First-principles data

aqueous [Ru(C2H4NO2)(OH)(H2O)3]⁺, octahedral, doublet, ligand bound by 1 amine N and 1 carboxyl O; ligand, in any protonation state: glycinate
functional: B3LYP-D4/C-PCM with no outer waters
highest harmonic wavenumber: 3809 cm-1